According to PBEsol, β-manganese(II) pyrovanadate (-0.8% biaxial strain in the (001) plane) (remark: doubtful: it relaxed to a cell whose proportions differ from the given one's by over 8%; without LO-TO splitting) has a highest zone-center phonon frequency of 757 cm⁻¹.
At the r2SCAN level, GaIn5Sb5As (P3m1) shows a volume of 33.1 Å³ per atom.
According to r2SCAN, ordered Ga0.8Al0.2P (R3m) (+2.4% biaxial strain in the (0001) plane, other dimensions held) has a mean electron effective mass of 0.20 electron masses.
At the PBEsol level, Bi2NiCoCe (P4/nmm) shows a density of states within about 0.2 eV of the Fermi level of 2.250 states/eV per atom, a spin polarisation near the Fermi level of 61.62 % and a largest spin moment on one atom of 0.406 μB.